Crystal  Symmetry  Functional  Frequency of the lowest Γ-point optical mode (negative values denote imaginary frequencies) [cm-1]
trigonal S4 Se2 Ti1 Zr2  P3m1, #156  PET-MAD-S 1.6+D3(BJ) (machine-learned potential)  20.92
trigonal O6 Pd2 Ti1  P-31m, #162  vdW-DF  161.3